Compound	Symmetry	Functional	Result
hexagonal antiperovskite NaBa3N	-	r2SCAN+rVV10	N-site field-gradient asymmetry parameter 0.00; absolute value of the nuclear quadrupole coupling constant of nitrogen 0.632 MHz; highest N NQR frequency 0.474 MHz
spinel CuCr2Se4	-	r2SCAN meta-GGA	Se-site field-gradient asymmetry parameter 0.00
Sr3AsCl3	No. 221	r2SCAN+rVV10	Cl-site field-gradient asymmetry parameter 0.00; absolute value of the nuclear quadrupole coupling constant of chlorine 7.88 MHz; highest Cl NQR frequency 3.94 MHz